vdW-DF-cx gives KOsOBr₄ [No. 12] (remark: doubtful) a volume of 24.7 Å³/atom.

PET-OMat-S (machine-learned potential) gives TaMoRhCo [No. 69] a volume of 14.5 Å³/atom.

DFT-r2SCAN predicts that SrLa₃Li₂ [No. 123] has a volume of 35.1 Å³/atom.

r²SCAN+rVV10 predicts that IrCo₃Ni [No. 8] has a volume of 11.6 Å³/atom.